Computed values

HSE gives KBaInMoO6 (space group F-43m) (wavelength: 248) a refractive index at 248 nm on HSE06's bands of 2.68 and a birefringence at 248 nm on HSE06's bands of 0.000.
HSE gives GaRh3S6 (space group P21) (wavelength: 248) a refractive index at 248 nm on HSE06's bands of 2.32 and a birefringence at 248 nm on HSE06's bands of 0.199.